Calculated properties

compound; system; method; remark; oxygen-17 isotropic hyperfine coupling (HFC) [MHz]; ¹⁷O HFC tensor principal value of least magnitude [MHz]; ¹⁷O hyperfine tensor eigenvalue of second-largest magnitude [MHz]; largest-magnitude ¹⁷O A-tensor principal component [MHz]
a-InGaZnO4 at a low density of 4.75 g/cm³; "O atom (neighbours Zn at 1.90 Å (which has 2 O), Zn at 1.99 Å (4 O), In at 2.21 Å (6 O); 2.29 Å from the defect) at an O vacancy holding one H (charge 0; as H on metal; the missing O was bonded to 1 In and 3 Zn; nearest metals Zn at 1.8 Å, Zn at 1.9 Å, In at 2.1 Å, Zn at 2.3 Å and Zn at 3.4 Å)"; HSE06 on r²SCAN geometries; "not checked against measurements; a learned potential made the glass; this form is never the stable one in HSE06"; -50.8; -37.6; -38.4; -76.4